Simulation summary

Within HISS, a silicon dangling bond backed by two Si and one Ge near the interface of SiO₂ on Si₀.₇₅Ge₀.₂₅(110) biaxially strained to Si (0.8 Å into the Si0.75Ge0.25 from interface 2, total charge 0, reaction: Si• + HF → Si-F + H) (remark: one path at one site in one model; the released atom ends up bonded, not free; not checked against measurements) is found to have an EIS relative to neutral DB + HF(g) of 0.07 eV, a saddle-point energy relative to the neutral dangling bond and HF at infinite separation of 1.64 eV and a ΔEFS vs. DB⁰ + HF(g) of 0.24 eV.